Relaxed structures from a DFT study of these cases:
- a regular As-As bond with added F near the interface of Al2O3 on As-terminated GaAs(001)
- a regular As-As bond near the interface of Al2O3 on As-terminated GaAs(001)

They can include metastable forms and reference structures, such as a clean host or a free molecule. Learned potentials proposed many of the starting structures, and made any amorphous part.

A periodic cell (Al56As56FGa48H4O78, charge +1), relaxed in r2SCAN:
243
Lattice="11.3358 0 0 0 11.3358 0 -0.0883 -0.3394 31.3893" pbc="T T T"
As 9.636 3.495 0.045
As 3.659 3.541 0.251
As 1.144 6.561 0.266
As 7.548 7.336 0.307
As 0.885 0.427 0.373
H 0.085 5.502 0.524
As 10.337 10.055 0.548
As 4.862 10.174 0.732
As 6.572 0.609 0.912
Ga 8.597 5.317 1.377
Ga 11.18 2.546 1.607
Ga 5.388 2.692 1.744
Ga 2.752 5.304 1.656
Ga 0.055 8.109 1.795
Ga 5.913 8.209 1.873
Ga 2.767 11.045 1.882
Ga 8.592 10.981 2.063
As 7.084 3.999 2.982
As 4.256 6.768 3.048
As 1.378 3.872 3.102
As 9.858 6.721 3.103
As 4.133 1.19 3.289
As 9.947 1.198 3.292
As 1.451 9.516 3.253
As 7.156 9.588 3.439
Ga 5.655 5.326 4.473
Ga 0.033 5.351 4.459
Ga 8.416 2.623 4.555
Ga 2.892 8.108 4.609
Ga 0.005 11.003 4.626
Ga 2.707 2.56 4.679
Ga 8.557 8.096 4.687
Ga 5.621 11.08 4.666
As 9.98 3.967 5.9
As 7.07 1.168 6.041
As 4.216 3.974 5.999
As 1.417 6.724 5.991
As 7 6.733 6.019
As 4.23 9.593 6.039
As 1.36 1.081 6.092
As 9.939 9.583 6.056
Ga 8.808 5.644 7.146
Ga 5.502 2.447 7.407
Ga 0.068 8.2 7.43
Ga 8.477 11.016 7.437
Ga 11.257 2.521 7.46
Ga 2.799 5.339 7.457
Ga 5.64 8.195 7.471
Ga 2.784 10.975 7.472
F 8.156 4.198 8.29
As 4.176 1.048 8.896
As 9.839 1.101 8.894
As 1.374 3.905 8.863
As 4.196 6.784 8.87
As 9.968 6.845 8.868
As 1.396 9.579 8.901
As 7.059 9.605 8.868
As 6.673 3.564 9.258
Ga 2.761 2.476 10.306
Ga 11.268 5.296 10.27
Ga 2.771 8.152 10.334
Ga 8.468 8.184 10.285
Ga 5.628 10.988 10.312
Ga 11.266 10.968 10.287
Ga 5.553 5.444 10.382
Ga 8.419 2.31 10.503
As 1.357 1.028 11.687
As 4.197 3.908 11.719
As 9.792 3.937 11.705
As 1.353 6.679 11.712
As 7.089 6.756 11.739
As 4.202 9.585 11.708
As 9.86 9.552 11.743
As 7.02 0.938 11.884
Ga 11.214 2.44 13.019
Ga 11.246 8.065 13.119
Ga 5.661 8.212 13.1
Ga 5.657 2.544 13.152
Ga 2.763 5.297 13.185
Ga 2.8 10.995 13.153
Ga 8.424 5.317 13.261
Ga 8.484 10.895 13.298
As 1.324 3.75 14.441
As 4.218 1.172 14.504
As 4.268 6.792 14.501
As 1.357 9.477 14.465
As 9.932 1.072 14.555
As 7.013 3.881 14.696
As 9.883 6.717 14.673
As 7.004 9.491 14.672
Ga 11.201 5.025 15.913
Ga 2.812 8.166 15.926
Ga 0.093 10.955 15.918
Ga 5.635 11.123 15.922
Ga 2.759 2.479 16.007
Ga 5.462 5.298 16.039
Ga 8.515 2.415 16.092
Ga 8.519 8.187 16.164
As 1.89 6.059 17.006
As 9.555 10.128 17.15
As 3.684 10.184 17.165
As 1.827 0.593 17.406
As 3.666 4.333 17.441
As 7.016 1.021 17.543
As 10.115 3.569 17.502
As 7.032 6.658 17.516
H 5.923 2.113 17.705
H 1.409 6.308 18.419
Al 8.695 5.194 18.595
Al 10.035 9.837 19.422
Al 4.243 10.252 19.515
O 9.739 6.104 19.682
Al 6.397 7.385 19.733
O 10.903 8.323 19.951
O 5.071 8.724 20.021
O 5.312 0.281 20.096
O 8.403 10.128 20.12
O 8.187 4.331 20.154
O 2.238 7.486 20.227
O 2.574 10.305 20.178
Al 7.265 0.119 20.308
O 2.727 1.978 20.257
Al 1.477 0.563 20.415
O 5.478 3.241 20.416
O 5.13 6.249 20.45
Al 1.192 9.065 20.394
O 0.061 10.648 20.412
O 8.253 1.596 20.559
Al 4.442 1.788 20.575
O 0.259 1.956 20.603
O 0.359 4.625 20.613
Al 3.943 7.543 20.708
Al 7.243 3.063 20.815
O 2.846 4.677 20.801
Al 1.551 5.905 20.782
O 7.753 7.737 20.79
Al 1.536 3.261 20.933
Al 9.893 4.752 20.922
Al 9.6 7.414 20.912
Al 4.595 4.69 21.133
Al 9.985 1.656 21.284
Al 7.878 9.229 21.864
O 9.698 3.265 22.065
O 9.614 8.899 22.145
O 7.208 10.914 22.124
O 9.748 6.053 22.166
O 1.068 9.048 22.17
O 1.775 0.611 22.282
O 4.399 1.697 22.345
O 3.769 7.71 22.442
Al 10.94 10.121 22.389
O 10.144 0.4 22.497
O 1.331 6.364 22.502
O 7.012 2.904 22.592
O 4.854 4.529 22.848
O 1.489 3.438 22.879
O 4.156 10.239 22.938
Al 3.409 0.383 23.02
Al 2.076 7.907 23.021
O 6.689 8.515 23.161
Al 4.947 8.803 23.263
Al 5.45 2.604 23.444
Al 8.573 3.061 23.417
Al 1.351 1.796 23.565
Al 1.32 5.053 23.692
Al 7.517 0.223 23.754
Al 9.545 5.936 23.89
O 8.64 1.548 24.235
O 11.216 10.336 24.191
O 6.015 0.938 24.362
O 8.503 4.511 24.364
Al 10.052 0.411 24.531
O 2.745 1.127 24.496
O 8.761 7.391 24.453
O -0.031 1.807 24.602
Al 4.611 5.061 24.581
O 11.11 5.366 24.638
O 2.767 5.608 24.58
O 8.664 10.413 24.559
O 2.07 8.486 24.675
Al 6.75 7.663 24.815
O 4.954 3.322 24.945
O 4.937 8.237 24.935
O 6.295 5.932 25.016
Al 9.126 8.887 25.337
Al 0.789 9.523 25.402
Al 7.511 4.894 25.831
Al 3.5 8.999 25.804
O 4.255 10.595 25.948
Al 5.617 0.365 25.995
Al 2.861 0.547 26.184
O 7.579 8.519 26.261
O 10.737 8.75 26.29
Al -0.011 1.994 26.378
Al 2.741 6.037 26.368
O 1.913 10.353 26.407
O 10.311 0.524 26.503
O 4.159 5.046 26.482
Al 10.833 5.124 26.464
O 9.005 5.625 26.604
Al 4.738 3.39 26.718
O 4.467 1.517 26.834
O 1.712 1.877 26.817
O 6.998 0.057 26.923
O 10.63 3.474 26.965
O 6.567 3.835 26.954
O 1.144 5.621 26.955
O 3.179 7.684 26.966
Al 7.719 8.409 27.987
Al 11.125 8.691 28.105
Al 10.337 0.327 28.273
O 3.773 3.16 28.413
Al 8.848 5.663 28.381
O 7.436 6.743 28.493
Al 6.952 0.145 28.638
Al 1.728 2.368 28.561
O 9.414 8.612 28.619
Al 4.454 1.405 28.738
O 11.21 1.781 28.738
Al 6.829 3.576 28.724
O 10.561 5.522 28.677
O 1.051 7.628 28.68
O 0.199 10.349 28.668
Al 2.97 7.715 28.758
O 8.5 4.025 28.872
Al 1.057 5.746 28.886
O 5.151 -0.23 28.992
O 6.25 1.936 28.985
O 8.809 0.025 29.114
O 2.671 0.901 29.066
Al 10.553 3.549 29.056
O 1.077 3.906 29.143
O 2.921 5.905 29.072
O 7.114 9.54 29.226
O 4.854 7.796 29.291
O 5.682 4.868 29.39
O 2.955 9.437 29.375
Al 1.762 10.753 29.541
Al 3.923 4.5 29.612
Al 6.118 6.577 29.734
Al 4.773 9.554 29.728
Al 8.808 9.738 29.951
H 6.844 0.458 30.846

A periodic cell (Al56As56FGa48H4O78, charge +1), relaxed in r2SCAN:
243
Lattice="11.3358 0 0 0 11.3358 0 -0.0883 -0.3394 31.3893" pbc="T T T"
As 9.641 3.45 0.031
As 3.645 3.512 0.266
As 1.123 6.496 0.252
As 7.55 7.291 0.305
As 0.88 0.377 0.372
H 0.068 5.43 0.496
As 10.326 10.003 0.547
As 4.869 10.134 0.719
As 6.575 0.57 0.903
Ga 8.599 5.264 1.37
Ga 11.175 2.492 1.6
Ga 5.401 2.662 1.731
Ga 2.716 5.259 1.679
Ga 0.035 8.033 1.778
Ga 5.908 8.167 1.863
Ga 2.77 10.989 1.864
Ga 8.579 10.927 2.067
As 7.115 3.95 2.97
As 4.245 6.73 3.036
As 1.323 3.836 3.139
As 9.848 6.659 3.118
As 1.455 9.429 3.209
As 4.145 1.139 3.255
As 9.946 1.144 3.281
As 7.153 9.522 3.444
Ga 5.709 5.329 4.427
Ga 11.285 5.276 4.546
Ga 2.731 2.52 4.632
Ga 8.435 2.566 4.57
Ga 2.867 8.043 4.613
Ga -0.002 10.896 4.556
Ga 5.616 11.022 4.646
Ga 8.557 8.029 4.708
As 4.316 3.916 5.894
As 1.404 0.952 5.969
As 7.069 1.105 6.011
As 9.88 3.921 6.048
As 1.392 6.654 6.022
As 7.04 6.664 6.037
As 4.223 9.538 6.021
As 9.947 9.528 6.049
Ga 11.263 2.317 7.305
Ga 2.968 5.322 7.327
Ga 5.651 2.519 7.406
Ga 5.648 8.144 7.433
Ga 8.489 10.99 7.416
Ga 8.449 5.296 7.496
Ga 0.019 8.123 7.463
Ga 2.808 10.939 7.452
As 1.735 3.528 8.504
As 4.213 1.102 8.82
As 7.003 9.636 8.841
As 9.873 1.071 8.883
As 7.014 3.906 8.891
As 4.214 6.756 8.874
As 9.749 6.881 8.866
As 1.38 9.556 8.884
F 0.438 4.745 9.134
Ga 8.426 2.498 10.293
Ga 5.632 5.366 10.298
Ga 2.785 8.17 10.307
Ga 8.366 8.262 10.317
Ga 11.272 10.955 10.287
Ga 5.625 11.051 10.29
Ga 2.855 2.436 10.393
Ga 10.902 5.678 10.608
As 1.341 1.039 11.693
As 7.055 1.089 11.75
As 4.214 3.979 11.72
As 7.035 6.769 11.745
As 4.201 9.628 11.686
As 9.833 9.591 11.746
As 9.73 3.945 11.791
As 1.369 6.768 11.768
Ga 11.225 2.474 13.042
Ga 5.662 2.587 13.122
Ga 5.636 8.245 13.097
Ga 2.765 5.321 13.201
Ga 11.225 8.144 13.165
Ga 2.8 11.02 13.157
Ga 8.456 11.003 13.228
Ga 8.357 5.363 13.308
As 4.225 1.21 14.485
As 1.323 3.787 14.455
As 4.247 6.84 14.517
As 1.347 9.535 14.493
As 9.912 1.115 14.552
As 7.001 9.562 14.623
As 6.971 3.912 14.723
As 9.863 6.756 14.682
Ga 11.186 5.061 15.918
Ga 2.793 8.206 15.947
Ga 0.076 11.013 15.931
Ga 5.631 11.16 15.91
Ga 2.769 2.513 16.008
Ga 8.495 2.452 16.096
Ga 5.438 5.344 16.059
Ga 8.502 8.252 16.146
As 1.867 6.097 17.018
As 3.682 10.223 17.164
As 9.543 10.175 17.16
As 1.828 0.635 17.41
As 7.004 1.049 17.543
As 10.105 3.594 17.5
As 3.646 4.373 17.456
As 7.031 6.699 17.512
H 5.904 2.135 17.705
H 1.365 6.331 18.426
Al 8.683 5.212 18.597
Al 10.023 9.845 19.426
Al 4.235 10.26 19.516
O 9.733 6.11 19.687
Al 6.387 7.395 19.736
O 10.891 8.33 19.95
O 5.058 8.729 20.02
O 5.308 0.285 20.101
O 8.39 10.129 20.123
O 8.177 4.338 20.152
O 2.228 7.487 20.23
O 2.563 10.309 20.174
Al 7.256 0.121 20.321
O 2.721 1.982 20.264
Al 1.47 0.567 20.419
O 5.471 3.246 20.42
Al 1.182 9.069 20.393
O 0.053 10.652 20.413
O 5.123 6.253 20.451
O 8.246 1.597 20.561
Al 4.436 1.793 20.58
O 0.252 1.959 20.606
O 0.351 4.626 20.616
Al 3.933 7.545 20.708
Al 7.237 3.067 20.817
O 2.839 4.68 20.809
Al 1.543 5.906 20.788
O 7.744 7.739 20.795
Al 1.53 3.263 20.94
Al 9.884 4.754 20.924
Al 9.592 7.418 20.918
Al 4.589 4.695 21.139
Al 9.978 1.657 21.287
Al 7.869 9.228 21.872
O 9.688 3.266 22.065
O 9.606 8.901 22.147
O 7.202 10.913 22.131
O 9.74 6.053 22.169
O 1.06 9.048 22.169
O 1.768 0.61 22.284
O 4.393 1.695 22.348
O 3.76 7.708 22.443
Al 10.934 10.122 22.392
O 10.138 0.401 22.499
O 1.321 6.363 22.508
O 7.005 2.9 22.594
O 1.48 3.435 22.883
O 4.85 4.53 22.853
O 4.152 10.237 22.931
Al 3.403 0.379 23.021
Al 2.067 7.906 23.022
O 6.68 8.513 23.166
Al 4.937 8.799 23.266
Al 5.446 2.597 23.448
Al 8.566 3.057 23.42
Al 1.345 1.792 23.572
Al 1.312 5.05 23.698
Al 7.513 0.22 23.762
Al 9.537 5.93 23.894
O 8.635 1.545 24.239
O 11.212 10.333 24.193
O 6.009 0.933 24.366
O 8.493 4.507 24.367
Al 10.048 0.407 24.538
O 2.74 1.118 24.497
O 8.752 7.385 24.455
O -0.036 1.802 24.61
Al 4.603 5.053 24.587
O 11.101 5.358 24.642
O 2.76 5.599 24.584
O 8.659 10.407 24.562
O 2.061 8.481 24.676
Al 6.739 7.655 24.818
O 4.944 3.314 24.947
O 4.926 8.228 24.936
O 6.286 5.925 25.024
Al 9.117 8.88 25.341
Al 0.781 9.518 25.405
Al 7.503 4.885 25.838
Al 3.489 8.989 25.809
O 4.25 10.584 25.946
Al 5.612 0.355 25.997
Al 2.857 0.536 26.185
O 7.569 8.51 26.263
O 10.729 8.739 26.29
Al -0.014 1.979 26.39
Al 2.732 6.022 26.373
O 1.91 10.342 26.41
O 10.307 0.508 26.502
O 4.149 5.032 26.489
Al 10.825 5.111 26.469
O 8.998 5.613 26.609
Al 4.73 3.377 26.721
O 4.463 1.505 26.836
O 1.713 1.866 26.816
O 6.995 0.047 26.923
O 10.62 3.46 26.969
O 6.558 3.821 26.957
O 1.135 5.604 26.96
O 3.168 7.67 26.966
Al 7.709 8.384 27.987
Al 11.117 8.668 28.106
Al 10.334 0.304 28.27
O 3.76 3.139 28.422
Al 8.842 5.643 28.388
O 7.424 6.718 28.489
Al 6.948 0.128 28.638
Al 1.735 2.351 28.561
O 9.405 8.585 28.617
Al 4.45 1.384 28.74
O 11.211 1.758 28.724
Al 6.82 3.557 28.728
O 10.554 5.501 28.681
O 1.045 7.609 28.686
O 0.194 10.325 28.665
Al 2.966 7.694 28.759
O 8.49 4.007 28.875
Al 1.05 5.726 28.896
O 5.148 -0.251 28.986
O 6.243 1.917 28.989
O 8.806 -0.001 29.111
O 2.667 0.877 29.065
Al 10.552 3.526 29.051
O 1.074 3.884 29.142
O 2.915 5.886 29.075
O 7.105 9.517 29.224
O 4.851 7.771 29.285
O 5.668 4.841 29.396
O 2.956 9.416 29.369
Al 1.759 10.728 29.536
Al 3.909 4.478 29.624
Al 6.111 6.55 29.734
Al 4.777 9.529 29.718
Al 8.801 9.713 29.949
H 6.874 0.393 30.84

A periodic cell (Al56As56FGa48H4O78, charge +1), relaxed in HSE06:
243
Lattice="11.3358 0 0 0 11.3358 0 -0.0883 -0.3394 31.3893" pbc="T T T"
As 9.584 3.488 0.005
As 1.079 6.534 0.239
As 3.605 3.542 0.256
As 7.539 7.357 0.293
As 0.85 0.418 0.364
H 0.013 5.485 0.511
As 10.317 10.057 0.543
As 4.846 10.191 0.72
As 6.543 0.617 0.897
Ga 8.565 5.317 1.354
Ga 11.124 2.548 1.575
Ga 5.361 2.707 1.73
Ga 2.683 5.305 1.656
Ga 0.022 8.093 1.78
Ga 5.883 8.214 1.847
Ga 2.742 11.042 1.864
Ga 8.56 10.983 2.048
As 7.062 4.005 2.972
As 4.21 6.785 3.01
As 1.263 3.883 3.094
As 9.821 6.707 3.098
As 1.42 9.512 3.231
As 4.109 1.193 3.26
As 9.925 1.195 3.277
As 7.124 9.589 3.418
Ga 5.624 5.367 4.432
Ga 8.389 2.605 4.545
Ga 11.249 5.321 4.534
Ga 2.625 2.551 4.597
Ga 2.853 8.105 4.596
Ga 11.318 10.995 4.614
Ga 5.596 11.079 4.645
Ga 8.542 8.105 4.665
As 4.103 4.012 5.867
As 7.041 1.168 6.028
As 9.845 3.932 6.023
As 1.366 6.719 5.977
As 6.992 6.757 5.978
As 4.203 9.599 6.018
As 1.355 1.076 6.069
As 9.913 9.585 6.051
Ga 5.436 2.549 7.25
Ga 2.772 5.351 7.428
Ga 8.503 5.44 7.367
Ga 0.008 8.16 7.426
Ga 5.633 8.206 7.427
Ga 8.46 11.019 7.445
Ga 11.275 2.504 7.46
Ga 2.81 11.008 7.47
As 6.677 4.272 8.52
As 4.197 6.79 8.841
As 9.984 0.977 8.892
As 4.251 1.118 8.855
As 1.394 3.898 8.858
As 9.912 6.764 8.86
As 1.436 9.526 8.867
As 7.072 9.58 8.862
F 7.553 2.852 9.35
Ga 2.811 2.486 10.293
Ga -0.018 5.312 10.267
Ga 2.816 8.159 10.336
Ga 8.499 8.166 10.291
Ga 0.04 10.882 10.313
Ga 5.69 11.026 10.278
Ga 5.561 5.45 10.367
Ga 8.809 2.127 10.661
As 1.418 1.024 11.688
As 4.247 3.913 11.71
As 1.402 6.688 11.718
As 7.113 6.745 11.739
As 4.258 9.617 11.688
As 9.897 3.966 11.764
As 9.892 9.537 11.755
As 7.094 0.957 11.871
Ga -0.03 2.436 13.063
Ga 5.72 2.562 13.141
Ga 11.282 8.059 13.132
Ga 5.701 8.224 13.089
Ga 2.824 5.298 13.18
Ga 2.856 11.001 13.162
Ga 8.447 5.322 13.286
Ga 8.521 10.891 13.315
As 4.281 1.178 14.502
As 1.396 3.76 14.47
As 4.312 6.806 14.496
As 1.399 9.482 14.467
As 9.978 1.071 14.57
As 7.056 3.878 14.717
As 9.922 6.717 14.691
As 7.042 9.486 14.682
Ga 11.243 5.023 15.928
Ga 2.853 8.168 15.921
Ga 0.134 10.95 15.933
Ga 5.681 11.123 15.933
Ga 2.827 2.482 16.02
Ga 5.504 5.314 16.039
Ga 8.561 2.409 16.118
Ga 8.559 8.192 16.184
As 1.947 6.061 16.999
As 3.709 10.195 17.162
As 9.564 10.161 17.157
As 1.881 0.593 17.406
As 3.713 4.354 17.445
As 10.154 3.575 17.526
As 7.061 6.662 17.529
As 7.048 1.021 17.564
H 5.956 2.114 17.716
H 1.494 6.345 18.41
Al 8.713 5.189 18.607
Al 10.03 9.838 19.433
Al 4.237 10.248 19.518
O 9.742 6.103 19.705
Al 6.388 7.38 19.745
O 10.892 8.326 19.957
O 5.056 8.712 20.017
O 5.308 0.277 20.098
O 8.397 10.125 20.124
O 8.195 4.322 20.158
O 2.225 7.473 20.247
O 2.565 10.294 20.178
Al 7.268 0.119 20.31
O 2.724 1.974 20.272
Al 1.478 0.558 20.433
O 5.478 3.235 20.427
Al 1.181 9.062 20.406
O 0.06 10.644 20.423
O 5.12 6.245 20.463
O 8.256 1.593 20.57
Al 4.44 1.783 20.584
O 0.259 1.95 20.616
O 0.358 4.62 20.633
Al 3.932 7.538 20.716
Al 7.247 3.059 20.82
O 2.842 4.667 20.818
Al 1.55 5.894 20.813
O 7.743 7.738 20.799
Al 9.891 4.752 20.939
Al 9.591 7.414 20.926
Al 1.532 3.253 20.954
Al 4.591 4.682 21.142
Al 9.984 1.655 21.296
Al 7.871 9.229 21.869
O 9.692 3.262 22.072
O 9.604 8.898 22.147
O 7.207 10.912 22.125
O 9.739 6.051 22.182
O 1.056 9.041 22.177
O 1.776 0.611 22.292
O 4.396 1.695 22.352
O 3.763 7.714 22.447
Al 10.931 10.117 22.392
O 10.145 0.397 22.503
O 1.326 6.36 22.523
O 7.008 2.902 22.593
O 1.476 3.435 22.895
O 4.849 4.515 22.856
O 4.143 10.239 22.942
Al 3.408 0.386 23.031
Al 2.071 7.906 23.025
O 6.677 8.52 23.167
Al 4.938 8.809 23.271
Al 5.446 2.612 23.442
Al 8.565 3.057 23.419
Al 1.343 1.79 23.574
Al 1.306 5.048 23.711
Al 7.514 0.224 23.754
Al 9.532 5.929 23.906
O 8.638 1.545 24.231
O 11.204 10.327 24.193
O 6.012 0.936 24.36
O 8.483 4.506 24.364
Al 10.046 0.406 24.532
O 2.738 1.129 24.5
O 8.75 7.39 24.457
O -0.035 1.796 24.612
Al 4.601 5.052 24.588
O 2.76 5.597 24.586
O 8.658 10.414 24.559
O 11.095 5.358 24.654
O 2.06 8.483 24.676
Al 6.74 7.666 24.817
O 4.96 3.32 24.949
O 4.93 8.246 24.941
O 6.28 5.935 25.015
Al 9.117 8.887 25.334
Al 0.779 9.518 25.401
Al 7.49 4.892 25.828
Al 3.485 9.004 25.804
O 4.242 10.6 25.945
Al 5.602 0.37 25.99
Al 2.851 0.543 26.184
O 7.575 8.52 26.259
O 10.726 8.749 26.288
Al -0.02 1.982 26.389
Al 2.734 6.033 26.37
O 1.911 10.343 26.4
O 10.301 0.518 26.505
O 4.147 5.038 26.479
Al 10.82 5.118 26.487
O 8.985 5.614 26.593
Al 4.731 3.388 26.721
O 4.452 1.518 26.83
O 1.702 1.865 26.821
O 6.978 0.06 26.918
O 10.62 3.463 26.972
O 6.549 3.841 26.958
O 1.139 5.612 26.953
O 3.168 7.681 26.961
Al 7.711 8.407 27.982
Al 11.112 8.688 28.101
Al 10.325 0.319 28.271
O 3.769 3.158 28.414
Al 8.826 5.655 28.367
O 7.423 6.743 28.484
Al 6.935 0.14 28.629
Al 1.715 2.359 28.562
O 10.546 5.516 28.632
O 9.403 8.609 28.615
Al 4.444 1.403 28.73
O 11.203 1.77 28.73
Al 6.804 3.579 28.726
O 1.037 7.624 28.672
O 0.187 10.343 28.663
Al 2.954 7.713 28.751
O 8.471 4.031 28.867
Al 1.045 5.742 28.878
O 5.137 -0.233 28.984
O 6.232 1.934 28.98
Al 10.546 3.541 29.036
O 8.795 0.021 29.106
O 2.661 0.899 29.069
O 1.063 3.899 29.134
O 2.905 5.906 29.072
O 7.105 9.541 29.212
O 4.835 7.8 29.287
O 5.661 4.87 29.401
O 2.935 9.434 29.371
Al 1.746 10.752 29.538
Al 3.902 4.498 29.615
Al 6.103 6.583 29.728
Al 4.75 9.555 29.721
Al 8.792 9.737 29.942
H 6.819 0.469 30.833

A periodic cell (Al56As56FGa48H4O78, charge -1), relaxed in HSE06:
243
Lattice="11.3358 0 0 0 11.3358 0 -0.0883 -0.3394 31.3893" pbc="T T T"
As 9.625 3.474 0.019
As 3.626 3.521 0.246
As 1.103 6.507 0.24
As 7.559 7.341 0.284
As 0.86 0.399 0.367
H 0.039 5.454 0.499
As 10.335 10.031 0.541
As 4.858 10.157 0.733
As 6.559 0.58 0.902
Ga 8.584 5.298 1.381
Ga 11.163 2.537 1.615
Ga 5.383 2.681 1.737
Ga 2.705 5.276 1.678
Ga 0.041 8.063 1.792
Ga 5.902 8.175 1.865
Ga 2.749 11.022 1.878
Ga 8.575 10.942 2.071
As 7.075 3.985 2.972
As 4.236 6.743 3.031
As 1.319 3.857 3.142
As 9.842 6.683 3.108
As 1.438 9.483 3.235
As 4.124 1.17 3.26
As 9.943 1.166 3.273
As 7.144 9.536 3.436
Ga 5.638 5.317 4.489
Ga 8.408 2.578 4.556
Ga 11.269 5.296 4.564
Ga 2.872 8.078 4.618
Ga 5.605 11.042 4.647
Ga 11.32 10.958 4.631
Ga 2.725 2.556 4.681
Ga 8.564 8.06 4.722
As 1.371 1.055 6.048
As 7.046 1.133 5.985
As 4.239 3.944 6.004
As 9.85 3.923 6.03
As 1.394 6.689 6
As 7.029 6.677 6.014
As 4.219 9.566 6.039
As 9.913 9.575 6.077
Ga 11.291 2.482 7.447
Ga 0.006 8.138 7.436
Ga 5.64 8.119 7.44
Ga 5.647 2.491 7.486
Ga 2.814 5.316 7.456
Ga 8.451 5.324 7.48
Ga 2.775 10.973 7.476
Ga 8.416 11.049 7.511
F 7.041 1.022 8.937
As 4.152 1.095 8.855
As 9.946 1.062 8.889
As 1.373 3.904 8.865
As 7.033 3.952 8.896
As 9.913 6.734 8.857
As 4.203 6.753 8.883
As 1.397 9.524 8.889
As 7.07 9.48 8.856
Ga 8.386 2.403 10.248
Ga 5.786 11.134 10.165
Ga 2.772 2.485 10.303
Ga 11.281 5.3 10.298
Ga 5.64 5.367 10.303
Ga 8.489 8.113 10.295
Ga 2.83 8.172 10.347
Ga -0.015 10.944 10.296
As 4.287 9.664 11.642
As 1.384 1.028 11.71
As 4.227 3.93 11.703
As 9.803 3.915 11.689
As 1.383 6.705 11.715
As 9.857 9.559 11.736
As 7.087 1.066 11.847
As 7.079 6.732 11.759
Ga 11.225 2.456 13.011
Ga 5.678 2.57 13.142
Ga 11.255 8.084 13.11
Ga 5.663 8.244 13.06
Ga 2.858 10.986 13.13
Ga 2.797 5.304 13.162
Ga 8.457 5.307 13.241
Ga 8.493 10.968 13.257
As 1.348 3.763 14.446
As 4.246 1.183 14.515
As 4.291 6.814 14.496
As 1.379 9.495 14.464
As 9.958 1.091 14.575
As 7.024 9.525 14.642
As 7.036 3.891 14.717
As 9.899 6.725 14.677
Ga 11.219 5.035 15.914
Ga 2.821 8.166 15.91
Ga 0.113 10.968 15.922
Ga 5.655 11.125 15.926
Ga 2.783 2.491 16.006
Ga 5.481 5.316 16.027
Ga 8.534 2.426 16.112
Ga 8.531 8.216 16.135
As 1.923 6.057 17.012
As 3.68 10.195 17.164
As 9.553 10.161 17.154
As 1.854 0.596 17.427
As 3.689 4.352 17.442
As 10.129 3.593 17.532
As 7.045 6.682 17.523
As 7.037 1.007 17.581
H 5.941 2.091 17.775
H 1.457 6.314 18.43
Al 8.698 5.213 18.601
Al 10.036 9.839 19.415
Al 4.232 10.257 19.504
O 9.733 6.118 19.708
Al 6.393 7.392 19.735
O 10.898 8.332 19.968
O 5.06 8.726 20.024
O 5.293 0.284 20.1
O 8.411 10.134 20.131
O 8.184 4.345 20.17
O 2.569 10.301 20.192
Al 7.274 0.135 20.253
O 2.724 1.993 20.277
O 2.23 7.488 20.254
Al 1.478 0.571 20.399
O 5.477 3.244 20.432
Al 1.186 9.074 20.407
O 0.059 10.652 20.426
O 5.123 6.256 20.469
O 8.262 1.606 20.568
Al 4.439 1.791 20.579
O 0.258 1.963 20.612
O 0.356 4.632 20.637
Al 3.939 7.551 20.715
Al 7.247 3.068 20.818
O 2.841 4.68 20.825
Al 1.549 5.906 20.802
O 7.741 7.752 20.804
Al 9.885 4.764 20.931
Al 9.588 7.426 20.93
Al 1.53 3.265 20.952
Al 4.591 4.693 21.139
Al 9.985 1.665 21.29
Al 7.874 9.255 21.853
O 9.695 3.272 22.072
O 7.205 10.931 22.109
O 9.741 6.059 22.185
O 9.604 8.909 22.154
O 1.058 9.051 22.18
O 1.771 0.624 22.284
O 4.398 1.698 22.35
O 3.768 7.724 22.448
Al 10.933 10.13 22.381
O 10.147 0.411 22.503
O 1.329 6.367 22.52
O 7.01 2.907 22.594
O 1.473 3.443 22.898
O 4.849 4.523 22.856
Al 3.399 0.394 23.02
Al 2.075 7.913 23.019
O 4.131 10.244 22.971
O 6.682 8.539 23.17
Al 4.941 8.818 23.273
Al 5.448 2.611 23.442
Al 8.567 3.065 23.416
Al 1.34 1.796 23.572
Al 7.518 0.233 23.737
Al 1.307 5.058 23.711
Al 9.537 5.934 23.909
O 8.64 1.553 24.23
O 11.203 10.334 24.188
O 6.021 0.94 24.363
O 8.486 4.512 24.365
Al 10.048 0.413 24.532
O 2.739 1.135 24.495
O 8.754 7.395 24.458
O -0.032 1.798 24.619
Al 4.603 5.055 24.588
O 2.762 5.599 24.588
O 8.658 10.424 24.555
O 11.099 5.367 24.658
O 2.059 8.481 24.673
Al 6.744 7.674 24.815
O 4.962 3.322 24.948
O 4.932 8.249 24.941
O 6.286 5.942 25.014
Al 9.12 8.897 25.328
Al 0.781 9.522 25.393
Al 7.496 4.899 25.832
Al 3.484 9.012 25.802
Al 5.614 0.372 25.995
O 4.253 10.603 25.95
Al 2.861 0.548 26.181
O 7.578 8.53 26.254
O 10.73 8.754 26.283
Al -0.016 1.98 26.4
Al 2.739 6.033 26.377
O 1.922 10.345 26.381
O 10.304 0.514 26.504
O 4.157 5.041 26.474
Al 10.826 5.121 26.5
O 8.989 5.617 26.597
Al 4.737 3.389 26.723
O 4.462 1.521 26.83
O 1.712 1.868 26.816
O 6.986 0.066 26.928
O 10.619 3.464 26.966
O 6.556 3.841 26.956
O 1.147 5.612 26.956
O 3.173 7.685 26.957
Al 7.718 8.408 27.979
Al 11.118 8.687 28.102
Al 10.332 0.311 28.274
O 3.772 3.16 28.407
Al 8.83 5.658 28.374
O 7.421 6.743 28.469
Al 6.943 0.134 28.642
Al 1.729 2.358 28.56
O 10.554 5.518 28.625
O 9.409 8.604 28.609
Al 4.451 1.404 28.74
O 11.213 1.767 28.71
Al 6.809 3.58 28.73
O 1.045 7.624 28.668
Al 2.965 7.713 28.749
O 0.201 10.34 28.652
O 8.473 4.035 28.871
Al 1.053 5.743 28.897
O 5.143 -0.234 28.99
O 6.238 1.937 28.98
O 8.805 0.009 29.106
O 2.668 0.892 29.057
Al 10.555 3.536 29.059
O 1.071 3.896 29.126
O 2.917 5.904 29.057
O 7.111 9.539 29.206
O 4.841 7.799 29.281
O 5.665 4.872 29.39
O 2.943 9.432 29.365
Al 3.908 4.494 29.624
Al 1.753 10.749 29.554
Al 6.112 6.584 29.73
Al 4.754 9.553 29.736
Al 8.796 9.723 29.958
H 6.851 0.402 30.833
